According to DFT-r2SCAN, a Ga atom (bonded to 4 O; to 5 O without the defect; 3.23 Å from the defect) at interstitial H (charge -1; as H on metal; nearest metals Ga at 1.7 Å, Zn at 1.9 Å, Ga at 2.5 Å, Ga at 2.6 Å and Ga at 3.2 Å) in amorphous InGaZnO_x (In/Ga/Zn molar ratio 1/4/1) (remark: such values missed their lab check; a learned potential made the glass; usually not the lowest form at this charge) has a C_Q (e²qQ/h) of ⁷¹Ga of 15.3 MHz and a quadrupole asymmetry parameter η of 0.23.
At the LAK on r2SCAN geometries level, a Ga atom (bonded to 4 O; to 5 O without the defect; 3.90 Å from the defect) at an O vacancy (charge +2; the missing O was bonded to 3 Ga; nearest metals Ga at 1.9 Å, Ga at 2.2 Å, Ga at 2.8 Å, Ga at 3.0 Å and Ga at 3.3 Å) in amorphous oxide of In and Ga in the atomic ratio 1:5 (remark: such values missed their lab check; a learned potential made the glass; includes a lasting rearrangement of the glass) shows a C_Q (e²qQ/h) of ⁷¹Ga of 19.4 MHz.
At the HSE06 on r2SCAN geometries level, a Ga atom (bonded to 5 O; 3.42 Å from the defect) at an O vacancy holding two H (charge 0; as two H on metals; the missing O was bonded to 2 Ga and 2 Zn; nearest metals Ga at 2.2 Å, Ga at 2.4 Å, Zn at 2.5 Å, Zn at 2.6 Å and Ga at 3.6 Å) in amorphous Ga-Zn oxide (Ga:Zn = 2:1) (remark: such values missed their lab check; a learned potential made the glass) shows a C_Q (e²qQ/h) of ⁷¹Ga of -14.9 MHz.
At the DFT-r2SCAN level, a Ga atom (bonded to 4 O at 1.80 to 1.90 Å) in amorphous Ga-Zn oxide (Ga:Zn = 5:1) (defect-free, quenched sample 4) (remark: such values missed their lab check; a learned potential made the glass) shows a C_Q (e²qQ/h) of ⁷¹Ga of -30.7 MHz and a quadrupole asymmetry parameter η of 0.86.
At the LAK on r2SCAN geometries level, a Ga atom (bonded to 4 O; 2.77 Å from the defect) at an O vacancy (charge +2; the missing O was bonded to 3 In; nearest metals In at 2.2 Å, In at 2.4 Å, In at 2.7 Å, Ga at 2.8 Å and Zn at 3.3 Å) in amorphous InGaZnO_x (In/Ga/Zn molar ratio 2/3/1) (remark: such values missed their lab check; a learned potential made the glass) shows a C_Q (e²qQ/h) of ⁷¹Ga of 11.5 MHz.
According to DFT-r2SCAN, a Ga atom (bonded to 5 O; 3.27 Å from the defect) at an O vacancy holding two H (charge +2; as one H on metal and a hydroxyl; the missing O was bonded to 2 In and 1 Zn; nearest metals In at 1.8 Å, Zn at 2.5 Å, Zn at 2.7 Å, In at 2.8 Å and Zn at 3.2 Å) in amorphous InGaZnO_x (In/Ga/Zn molar ratio 2/1/2) (remark: such values missed their lab check; a learned potential made the glass; the structure isn't a minimum in HSE06; includes a lasting rearrangement of the glass; the sign means little, as η is near 1) has a C_Q (e²qQ/h) of ⁷¹Ga of 20.0 MHz and a quadrupole asymmetry parameter η of 0.98.
According to LAK on r2SCAN geometries, a Ga atom (bonded to 4 O; 3.69 Å from the defect) at an O vacancy (charge +2; the missing O was bonded to 1 In and 3 Ga; nearest metals In at 2.0 Å, Ga at 2.3 Å, Ga at 2.3 Å, Ga at 2.6 Å and Ga at 3.4 Å) in amorphous InGaZnO_x (In/Ga/Zn molar ratio 1/2/1) (remark: such values missed their lab check; a learned potential made the glass; includes a lasting rearrangement of the glass) has a C_Q (e²qQ/h) of ⁷¹Ga of 12.8 MHz.
At the LAK on r2SCAN geometries level, a Ga atom (with a share of the trapped electrons; neighbours O at 1.84, 1.87 and 1.90 Å; nearest metal Zn at 2.45 Å; 2.87 Å from the defect) at an O vacancy holding one H (charge -1; as H on metal; the missing O was bonded to 2 In and 2 Zn; nearest metals In at 2.2 Å, In at 2.3 Å, Zn at 2.4 Å, Ga at 2.9 Å and Zn at 3.0 Å) in amorphous InGaZnO_x (In/Ga/Zn molar ratio 2/1/3) (remark: such values missed their lab check; a learned potential made the glass; it may ionize in a larger cell; metals trap two of the electrons, and in HSE06 such forms are almost never as stable as charge +1; the sign means little, as η is near 1) shows a C_Q (e²qQ/h) of ⁷¹Ga of 15.4 MHz and a quadrupole asymmetry parameter η of 0.99.
According to LAK on r2SCAN geometries, a Ga atom (bonded to 5 O; 3.52 Å from the defect) at interstitial H (charge -1; as H on metal; nearest metals In at 1.8 Å, Ga at 1.9 Å, Ga at 2.6 Å, In at 2.7 Å and Ga at 3.2 Å) in amorphous oxide of In and Ga in the atomic ratio 1:2 (remark: such values missed their lab check; a learned potential made the glass; usually not the lowest form at this charge) has a C_Q (e²qQ/h) of ⁷¹Ga of -10.7 MHz.
At the DFT-r2SCAN level, a Ga atom (bonded to 4 O; 3.90 Å from the defect) at an O vacancy with one H 2.6 Å away (charge -1; as H on metal; the missing O was bonded to 4 Ga; the metals nearest to the vacant site are Ga at 1.5 Å, Ga at 1.8 Å, Ga at 2.3 Å, Ga at 2.3 Å and Ga at 3.3 Å) in a-Ga$_2$O$_3$ (remark: such values missed their lab check; a learned potential made the glass; metals trap two of the electrons) shows a C_Q (e²qQ/h) of ⁷¹Ga of -20.2 MHz and a quadrupole asymmetry parameter η of 0.11.
At the HSE06 on r2SCAN geometries level, a Ga atom (with a share of the trapped electrons; neighbours O at 1.88, 1.90 and 1.92 Å; nearest metal In at 2.58 Å; 1.55 Å from the defect) at an O vacancy with one H 4.2 Å away (charge -1; as H on metal; the missing O was bonded to 1 In and 3 Zn; the metals nearest to the vacant site are Ga at 1.5 Å, In at 1.8 Å, Zn at 2.5 Å, Zn at 2.6 Å and Zn at 3.3 Å) in amorphous InGaZnO_x (In/Ga/Zn molar ratio 1/1/4) (remark: such values missed their lab check; a learned potential made the glass; metals trap two of the electrons, and in HSE06 such forms are almost never as stable as charge +1) shows a C_Q (e²qQ/h) of ⁷¹Ga of -22.7 MHz and a quadrupole asymmetry parameter η of 0.72.
At the LAK on r2SCAN geometries level, a Ga atom (with a share of the trapped electrons; neighbours O at 1.91, 1.92 and 2.05 Å; nearest metal Zn at 2.42 Å; 4.29 Å from the defect) at interstitial H (charge -1; as a hydroxyl; nearest metals Zn at 2.4 Å, Zn at 2.5 Å, Ga at 2.6 Å, Ga at 2.7 Å and Zn at 2.7 Å) in amorphous oxide of Ga and Zn in the atomic ratio 1:1 (remark: such values missed their lab check; a learned potential made the glass; metals trap two of the electrons; includes a lasting rearrangement of the glass) shows a C_Q (e²qQ/h) of ⁷¹Ga of -26.1 MHz and a quadrupole asymmetry parameter η of 0.63.
At the DFT-r2SCAN level, a Ga atom (neighbours O at 1.87, 1.87 and 1.95 Å; H at 1.61 and 2.00 Å; nearest metal Zn at 3.17 Å; 1.61 Å from the defect) at an O vacancy holding two H (charge 0; as two H on metals; the missing O was bonded to 1 In, 1 Ga and 1 Zn; nearest metals Ga at 1.8 Å, Zn at 1.9 Å, In at 2.2 Å, Ga at 3.2 Å and Ga at 3.5 Å) in amorphous InGaZnO_x (In/Ga/Zn molar ratio 3/2/1) (remark: such values missed their lab check; a learned potential made the glass) shows a C_Q (e²qQ/h) of ⁷¹Ga of -17.5 MHz and a quadrupole asymmetry parameter η of 0.30.
According to LAK on r2SCAN geometries, a Ga atom (bonded to 5 O; 3.14 Å from the defect) at an O vacancy (charge +2; the missing O was bonded to 3 In and 1 Ga; nearest metals In at 2.4 Å, In at 2.4 Å, Ga at 2.5 Å, In at 2.6 Å and Ga at 3.1 Å) in amorphous oxide of In and Ga in the atomic ratio 1:1 (remark: such values missed their lab check; a learned potential made the glass; includes a lasting rearrangement of the glass) has a C_Q (e²qQ/h) of ⁷¹Ga of -14.5 MHz.
According to LAK on r2SCAN geometries, a Ga atom (bonded to 4 O; 3.90 Å from the defect) at an O vacancy with one H 2.7 Å away (charge -1; as H on metal; the missing O was bonded to 1 In and 2 Zn; the metals nearest to the vacant site are Zn at 1.2 Å, Zn at 1.8 Å, In at 2.3 Å, Ga at 2.9 Å and Ga at 2.9 Å) in a-InGaZnO$_4$ (remark: such values missed their lab check; a learned potential made the glass; metals trap two of the electrons, and in HSE06 such forms are almost never as stable as charge +1) has a C_Q (e²qQ/h) of ⁷¹Ga of 11.4 MHz.
According to HSE06 on r2SCAN geometries, a Ga atom (bonded to 4 O; 3.69 Å from the defect) at an O vacancy with one H 3.8 Å away (charge -1; as H on metal; the missing O was bonded to 3 Ga; the metals nearest to the vacant site are Ga at 1.4 Å, In at 2.1 Å, Zn at 2.4 Å, Ga at 3.3 Å and Ga at 3.4 Å) in amorphous InGaZnO_x (In/Ga/Zn molar ratio 1/3/2) (remark: such values missed their lab check; a learned potential made the glass; metals trap two of the electrons, and in HSE06 such forms are almost never as stable as charge +1; the sign means little, as η is near 1) has a C_Q (e²qQ/h) of ⁷¹Ga of -10.1 MHz.
According to DFT-r2SCAN, a Ga atom (bonded to 4 O; 3.73 Å from the defect) at interstitial H (charge +1; as a hydroxyl; nearest metals Ga at 2.5 Å, Zn at 2.6 Å, Zn at 2.7 Å, Ga at 2.8 Å and Zn at 3.0 Å) in amorphous oxide of Ga and Zn in the atomic ratio 1:2 (remark: such values missed their lab check; a learned potential made the glass; includes a lasting rearrangement of the glass) has a C_Q (e²qQ/h) of ⁷¹Ga of -9.5 MHz and a quadrupole asymmetry parameter η of 0.18.
At the DFT-r2SCAN level, a Ga atom (bonded to 4 O; 3.73 Å from the defect) at interstitial H (charge -1; as H on metal; nearest metals Ga at 1.7 Å, In at 1.9 Å, In at 2.3 Å, Zn at 3.2 Å and Ga at 3.5 Å) in amorphous InGaZnO_x (In/Ga/Zn molar ratio 3/1/2) (remark: such values missed their lab check; a learned potential made the glass; usually not the lowest form at this charge; the sign means little, as η is near 1) shows a C_Q (e²qQ/h) of ⁷¹Ga of -8.1 MHz and a quadrupole asymmetry parameter η of 0.99.